{"formula": "ScAs3S6", "sg": "P21/m", "case": "P(S) (site 2 of 6), 1 in 24", "xc": "r²SCAN+D3(BJ)-ATM", "remark": "doubtful: it includes the strain energy of another functional's geometry", "energy of substitution [eV]": 1.39}
{"formula": "Zr8Zn4InGa3", "sg": "Immm", "xc": "MACE-MPA-0 (machine-learned potential)", "G_Hill [GPa]": 44.88, "aggregate Young's modulus Y (VRH) [GPa]": 116.6, "highest zone-center phonon frequency of the computed cell [cm⁻¹]": 212.4, "polycrystalline Poisson's ratio ν (Hill average)": 0.299, "longitudinal wave velocity of the polycrystalline aggregate [km s⁻¹]": 4.677, "polycrystalline shear wave velocity [km s⁻¹]": 2.505}
{"formula": "Ti6ZnAs2", "sg": "P31m", "case": "neutral v(As), 54-atom cell", "xc": "DFT-LDA", "N(E) within ~0.4 eV of E_F [states/eV per atom]": 0.943}
{"formula": "BaMgAg2V2O8", "sg": "P-3", "case": "Sn(V), 1 in 6", "xc": "HSE06 hybrid DFT", "computed widest gap in the density of states around E_F [eV]": 2.668, "computed highest occupied to lowest unoccupied eigenvalue gap [eV]": 1.106, "net spin magnetic moment per cell [μ_B]": 1, "largest local spin magnetic moment μ_spin [μ_B]": 0.423}
{"formula": "CdTaCu4", "sg": "F-43m", "xc": "GGA-PBEsol", "average volume per atom [Å³ per atom]": 13.5}
{"formula": "Cu2C3S3", "sg": "P-1", "case": "Ru(Cu) (site 2 of 3), 25% Ru", "xc": "HSEsol", "N(E) within ~0.4 eV of E_F [states/eV per atom]": 0.193}
{"formula": "HfTi3Zr8N4", "sg": "C2/m", "xc": "GGA-PBEsol", "formation energy from the elements [eV/atom]": -1.03}
{"formula": "Y5TiN6 (0 1 0) surface", "sg": "C2/m", "case": "10.1 Å film", "xc": "HSE06 hybrid DFT", "N(E) within ~0.2 eV of E_F [states/eV per atom]": 0.223}
{"formula": "Ba7SrIr2S12", "sg": "R32", "xc": "r2SCAN meta-GGA", "average volume per atom [Å³ per atom]": 26.8}
{"formula": "SrRhNiSb2 (1 0 0) surface", "sg": "P4/nmm", "case": "6.7 Å film", "xc": "r2SCAN meta-GGA", "computed band-gap energy [eV]": 0.00}
{"formula": "HfRhSi", "case": "(100) film, about 13 Å thick, with Nb for the outermost Hf", "xc": "r2SCAN meta-GGA", "vacuum work function [eV]": 3.59}
{"formula": "GaAl2C", "sg": "P63/mmc", "case": "Si substituting for Ga, 12.5% Si", "xc": "GGA-PBEsol", "N(E) within ~0.4 eV of E_F [states/eV per atom]": 0.245}